Crystal & Case & Method & Remark & ³⁵Cl isotropic hyperfine coupling constant [MHz] & A_aniso(³⁵Cl) (A∥ = A_iso + 2A_aniso) [MHz] \\
\hline
4H-SiC & defect pair of Cl at the C position and N at the C position, 4H polytype, charge -1, spin 1/2, on the hexagonal site of C and the hexagonal site of C, about C1 symmetry, nucleus: Cl with 2 Si at 2.14 to 2.43 Å, part of the defect, 2.43 Å from the atom with the most spin & HSE06 & the isotropic part lacks core polarization; in a test radical the isotropic part was over 25% off the all-electron value & 41.4 & 3.09 \\